With PBEsol, we obtain for Fe5Al6 (Immm, #71) ((010) biaxial strain, ε_∥ = +1%, ε_⊥ = 0) a net moment of 0.39 μB per atom.
Calculations on Ru3Ag2Co7 (P3m1, #156) with r2SCAN yield a net moment of 1.04 μB per atom.
Calculations on Pd3Pt2Ni3 (R3m, #160) (pressure: 16 GPa) with PBEsol yield a net moment of 0.42 μB per atom.
Calculations on PbMoF6 (R-3m, #166) with PBEsol+SOC yield a net moment of 0.25 μB per atom.
Calculations on MnFeCo3Ni3 (Cccm) with HSE06 yield a net moment of 1.87 μB per atom.
Calculations on Fe8Co3Pt2Ni3 (Amm2) (-0.8% biaxial strain in the (100) plane) with PBEsol yield a net moment of 1.75 μB per atom.
With LDA, we obtain for CoNi8 (I4/mmm, #139) a net moment of 0.72 μB per atom.
With r2SCAN, we obtain for Y4Co3Pt (P4/mmm, #123) a net moment of 0.23 μB per atom.
With revTPSS, we obtain for LaTiO3 (P3m1, #156) a net moment of 0.20 μB per atom. As measured, LaTiO3 (phase not stated) has a saturation moment per atom of 0.0014 μB (polycrystal, 4.2 K, weak ferromagnet, approximate value).
With PBEsol, we obtain for Co3Pt3Cu (Cm, #8) (sheared by +6.75% between the [001] and [010] axes) a net moment of 0.91 μB per atom.
With LDA, we obtain for TaIrCo4 (F-43m, #216) ((001) biaxial strain, ε = -0.75%) a net moment of 0.54 μB per atom.
Calculations on KMnAs (P4/nmm, #129) with r2SCAN+D3(BJ) (remark: not the ground state) yield a net moment of 0.86 μB per atom.
Calculations on Ba2CuOsO6 (I4/m, #87) with OFR2 yield a net moment of 0.19 μB per atom.
With HSE06, we obtain for V4Cd5O12 (C2/c, #15) a net moment of 0.29 μB per atom.
Calculations on CoIn (Pm-3m, #221) with LDA yield a net moment of 0.15 μB per atom.
With rVV10, we obtain for CoIrAl (F-43m, #216) (parallel spin alignment) a net moment of 0.72 μB per atom.
With r2SCAN, we obtain for KLiMnO2 (C2/m, #12) (antiferromagnetic order between adjacent (010) planes) a net moment of 0.00 μB per atom.
Calculations on Pu2Pt2Pb (P4/mbm, #127) with HISS yield a net moment of 2.08 μB per atom.
With r2SCAN, we obtain for Ce2Ru2Al2C (C2/m, #12) (-1% [100] uniaxial strain) (remark: doubtful: the cells may be in different spin or electronic states, so their differences needn't come from the stated change) a net moment of 0.23 μB per atom.
Calculations on NiZrO3 (R-3, #148) with HSE12s yield a net moment of 0.40 μB per atom.
Calculations on Ti3Ru (Fm-3m, #225) (pressure: 10 GPa) with HSE06 yield a net moment of 0.79 μB per atom.
With r2SCAN, we obtain for WPt2Co (Cmcm) (on the lattice of WRh2Co) a net moment of 0.29 μB per atom.
With HSE06, we obtain for Ba3Fe2CuO8 (Pmmm, #47) (cell parameters taken from Sr3Fe2CuO8) a net moment of 0.61 μB per atom.
Calculations on Cs2RhCl5 (P4/mmm, #123) with r2SCAN yield a net moment of 0.03 μB per atom.